First-principles data

optB88-vdW//rev-vdW-DF2 gives the elementary step OCHCC(O)O* + * → CC(O)O* + HCO* on Ir(100) (remark: not checked against measurements) a reaction energy (each species adsorbed separately) of 0.24 eV. ωB97M-V/C-PCM//B3LYP-D4 predicts that OH⁻(aq) cleavage of the Si-B linkage in SiF3-BH3⁻, a cluster representing boron-doped silicon (associative attack at 1 molar etchant, with 3 more water molecules included explicitly) (remark: this method missed its lab check; continuum solvation is poor at so high a charge) has a Gibbs energy barrier at 25 °C (largest rise from the reactants or any minimum reached first) of 121.3 kJ/mol and a log10 of the Eyring rate per bond in s⁻¹ (25 °C, 1 mol/L of etchant) of -8.5. LAK on r²SCAN geometries gives a Ga atom (neighbours O at 1.82, 1.86 and 1.87 Å; nearest metal Ga at 2.80 Å; 1.78 Å from the defect) at an O vacancy with one H 3.6 Å away (charge 0; as H on metal; the missing O was bonded to 2 Ga and 1 Zn; the metals nearest to the vacant site are Ga at 1.6 Å, Ga at 1.8 Å, Zn at 2.1 Å, Ga at 3.2 Å and Ga at 3.3 Å) in amorphous GaZnO_x (Ga/Zn = 2/1) (remark: not checked against measurements; a learned potential made the glass; the isotropic part lacks core polarization; this form is never the stable one in HSE06) an isotropic ⁶⁹Ga hyperfine coupling of 781 MHz, a principal ⁶⁹Ga hyperfine value (smallest in size) of 725 MHz, a principal ⁶⁹Ga hyperfine value (middle in size) of 727 MHz and a principal ⁶⁹Ga hyperfine value (largest in size) of 892 MHz. PBEsol ΔSCF on r²SCAN+rVV10 geometries gives an O atom (in C3H9O4Si; bonded to O and Si; accepting an H bond from O) of the adsorbed product of the step O-SiHMe(OEt)* + O3 → O-SiMe(OEt)(OOOH)* (earlier: SiHMe(OEt)2 binds at O-H and loses OEt as EtOH) on α-cristobalite SiO2 (101) with silanol number αOH = 4.9 nm⁻² (single silanols) (surface coverage 0.61 nm⁻²) (remark: its lab check passed, but had no case like this; the product may have lower forms; less sure, as electrons probably drifted into a level that the hole pulls down) a core-level O 1s binding energy (from the vacuum level of the adsorbate-free surface, calibrated to one measured line) of 538.76 eV and a core-level O 1s binding-energy shift (relative to the substrate's own line) of 0.82 eV. DD-PBE0 on HSE06 geometries gives a Ca–Ca defect pair (Ca_{Al}–Ca_{Al}) in 2H-AlN (charge +1, spin 3/2, about C1 symmetry, nucleus: N with 2 Al at 1.85 to 1.86 Å and 2 Ca at 2.22 to 2.28 Å, with the most spin) (remark: the ground state is unsure) an isotropic ¹⁴N hyperfine coupling a of 5.38 MHz, an axial ¹⁴N hyperfine coupling b (A∥ = a + 2b) of 12.0 MHz, a quadrupole coupling eQVzz/h of ¹⁴N of 6.09 MHz and a net spin on the atom (in its Voronoi cell) of 0.789 electrons. HISS gives Au on Ga's site in zinc-blende GaAs (F-43m) (net spin 3 μB at charge +1 and 2 μB at charge 0) (remark: the spin is unsure; this method missed its lab check) a transition level above valence band (+1/0) of 0.03 eV and a transition level below conduction band (+1/0) of 1.69 eV. r²SCAN molecular dynamics predicts that the recoil ejection of GaF from the surface of surface of amorphous InGaZnO4, initially bare, where 0.9 O per nm² are each replaced by 2 F (kick along the outward normal to the group GaF as a whole with ligands that it shared with its neighbours, which has 3 Ga-O, 1 Ga-F and 1 F-In bonds to the surface and whose Ga lies 1.48 Å below the highest atom, 1.16 nm² cell at 0 K, one trajectory after a recoil of 17.18 eV) (remark: a learned potential made the glass) has a gain in potential energy (at 82.48 fs) of 10.60 eV, a gain in potential energy (at 103.62 fs) of 11.28 eV, a gain in potential energy (at 126.56 fs) of 11.73 eV, a gain in potential energy (at 158.11 fs) of 12.13 eV, a gain in potential energy (at 191.11 fs) of 12.55 eV and a gain in potential energy (at 224.11 fs) of 12.28 eV. r2SCAN predicts that Pca2₁ HfO2 with Al on 3.12% and P on 3.12% of the cation sites (mechanically free, single Hf30AlPO64 SQS, monodomain, long axis as 1, polarization as 3, sign of P taken from the fluorite reference) (remark: not checked against measurements; a more distorted form of the stress-free polar phase is lower) has an elastic constant C11 of 299 GPa, an elastic constant C22 of 369 GPa, an elastic constant C33 of 378 GPa, an elastic constant C23 of 128 GPa, an elastic constant C13 of 91 GPa and an elastic constant C12 of 113 GPa. r²SCAN+rVV10 gives the reaction CaCl2(NH3)2* + 2 H* (on O) → Ca vacancy holding 2 H + CaCl2(NH3)2(g) at a top Ca atom (originally bonded to 5 O) on adsorbate-free CaO(100) (lateral cell area of 1.37 nm²) (remark: not checked against measurements; a state may be metastable) a desorption energy of the etch product of 3.15 eV. LC-ωPBE gives a dangling bond of O3≡Si• type near the Si(001)/SiO2 interface (3.1 Å into the amorphous SiO2 from interface 1, total charge 0, reaction: Si• + HF → Si-F + H) (remark: one path at one site in one model; not checked against measurements) an energy of the initial state relative to the neutral dangling bond alone and HF in the gas of -0.26 eV, an energy of the transition state relative to the neutral dangling bond alone and HF in the gas of 0.67 eV and a reaction energy from separated reactants to separated products of -1.14 eV. TASK on r²SCAN+rVV10 geometries gives a shorted capacitor of polar (Pca21) Hf0.5Zr0.5O2 (001) between Mo(110) electrodes (8 cation planes thick, ordered alloy, bcc Mo strained to fit the film, abrupt single-domain model, polarization counted from cubic fluorite, with Mo in place of all the outermost cations and 1 O added for each outermost cation at its top interface, polarized away from the top interface) (remark: not checked against measurements; sensitive to spin; the film became distorted at an interface) an out-of-plane electric field in the film (negative if it opposes the polarization) of -8.2 MV/cm. rev-vdW-DF2 predicts that the elementary step *SiFI2 → *SiFI + *I on the Si/Ti-terminated (131) facet of TiSi2 (C54 structure, a < b < c) (remark: this method missed its lab check) has an activation barrier from the adsorbed reactant of 0.05 eV. PBEsol gives a Cl adatom on Hf(0001) a distance to the nearest Hf atom (at the easiest hop's saddle) of 2.54 Å, a height above the clean surface's outermost atom (at the easiest hop's saddle) of 1.89 Å and a magnitude of its Hirshfeld spin moment (at the easiest hop's saddle) of 0.00 μB. ωB97M-V//r²SCAN+rVV10 with a CCSD(T) cluster correction gives the etch step (*N)2(*NH)SiF + HBr(g) → (*N)2SiBrF···*NH2 (HBr adding across the Si-N back bond (to *NH)) on β-Si3N4(0001) surface with 6.0 NH2 and 6.0 NH groups per nm² (lateral cell area of 1.50 nm²) (remark: not checked against measurements; a proton is already shared or passed in the adsorbed state) an adsorption energy before reaction (negative if bound) of -1.09 eV. ωB97M-V/SMD//B3LYP-D4 predicts that the second transition state in the aqueous cleavage of the Si-O bond of Si(CH3)(OH)2-OSiH3 (a low-k organosilicate cluster model) by HF (6 further explicit waters, etchant at 1 mol/L, associative path; at this point: Si-O breaks and H transfer) has a Si-O Wiberg bond order (bond to the leaving group) of 0.35, an intrinsic atomic orbital charge on the central Si of 1.82 e and an intrinsic atomic orbital charge on the leaving O of -0.94 e. HSE06 gives a near-interface O vacancy with N incorporated in an amorphous Al2O3/bixbyite In2O3(001) stack (0.1 Å from interface 1 on the amorphous Al2O3 side) (remark: one site in one model; includes a wider rearrangement of the stack; the defect moves or rebonds away from this site; not checked against measurements) a binding energy (positive if bound) relative to a free N atom (charge +1 before and after) of 3.39 eV. r2SCAN predicts that Zn interstitial migration in hexagonal Ti (P6_3/mmc) has a magnetic moment of Zn (at the transition state) of 0.01 μB, a relaxation volume (at the transition state) of 17.1 Å³ and a shortest Zn-Ti distance (at the transition state) of 2.35 Å. BEEF-vdW on rev-vdW-DF2 geometries predicts that an ordered monolayer of the phosphonic acid C2H7O3P (R-PO(OH)2 → RPO3H* + ½ H2, R = ethyl) on bare Ni(111) (3.85 molecules per nm², 1 per cell) (remark: not checked against measurements; uncertain by about 0.2 μB) has a change in the ferromagnetic slab's spin moment on coating of 0.2 μB per molecule. PBEsol gives the P21/c monoclinic phase of Hf0.5Zr0.5O2 with Ti dopants occupying 12.5% of cation sites (on a (001) polar-phase template at +2% epitaxial strain, in its own energetically favored orientation, one Hf14Zr14Ti4O64 quasirandom configuration) (remark: not checked against measurements) an energy relative to the polar Pca21 film of -84.2 meV per formula unit. HSE06 gives a S–Ti defect pair (S_{O}–Ti_{Hf}) in monoclinic HfO2 (charge +1, spin 1/2, on the O site with 3 Hf at a mean 2.08 Å, about C1 symmetry, nucleus: Hf with 6 O at 2.07 to 2.19 Å and 1 S at 2.49 Å, 2.49 Å from the atom with the most spin) (remark: this charge is never the stable one; the isotropic part lacks core polarization) a principal ¹⁷⁷Hf hyperfine value (smallest in size) of -10.8 MHz, a principal ¹⁷⁷Hf hyperfine value (middle in size) of -11.4 MHz and a principal ¹⁷⁷Hf hyperfine value (largest in size) of -13.2 MHz. r²SCAN with half a core hole predicts that an O atom (neighbours Ga at 1.82 Å (which has 4 O), Ga at 1.90 Å (4 O), In at 2.14 Å (5 O)) in amorphous In-Ga oxide (In:Ga = 1:5) (defect-free, quenched sample 8, 1 eV broadening, energy scale calibrated to ZnO's measured peak) (remark: such values missed their lab check; a learned potential made the glass) has an onset of the O K-edge absorption (where the cross-section reaches 0.25 Mb) of 532.40 eV, a centroid of the O K-edge absorption (over 528 to 548 eV) of 539.29 eV, a peak energy of the O K-edge absorption (1st of 3 peaks) of 534.5 eV, a peak energy of the O K-edge absorption (2nd of 3 peaks) of 538.4 eV and a peak energy of the O K-edge absorption (3rd of 3 peaks) of 546.9 eV. r2SCAN gives an O atom (bonded to 1 Ga and 3 Zn; 3.58 Å from the defect) at an O vacancy (charge +2; the missing O was bonded to 1 Ga and 2 Zn; nearest metals Zn at 2.0 Å, Ga at 2.0 Å, Zn at 2.2 Å, Ga at 3.2 Å and Zn at 3.2 Å) in amorphous Ga-Zn oxide (Ga:Zn = 1:2) (remark: not checked against measurements; a learned potential made the glass; includes a lasting rearrangement of the glass; without the cell's charged background, about 0.2 eV higher per unit of positive charge; with the core hole its sign may differ) an initial-state O 1s binding-energy shift (relative to its element's mean in the defect-free film) of -0.17 eV and an initial-state O 1s binding-energy shift (relative to the same atom without the defect) of -0.23 eV. r2SCAN predicts that interstitial oxygen near the interface of amorphous Al2O3 on (-201) β-Ga2O3 (at a depth of 3.1 Å in amorphous Al2O3 from interface 1, bonded to 2 Al + 1 O for q = +2 and to 3 Al for q = -2) (remark: one site in one model; one charge is only metastable; the glass itself may hold the carrier; its depth differs with its charge; the same calculation in HSE06 missed its lab check) has a transition level above valence band of β-Ga2O3 (+2/+1) of 0.16 eV. r²SCAN+rVV10 gives zinc blende Al0.75Sc0.25N with C on 2.08% of the anion sites and O on 2.08% of the anion sites (fully relaxed, single Al36Sc12CN46O SQS) (remark: not checked against measurements) an energy relative to the wurtzite phase of 107.2 meV per formula unit.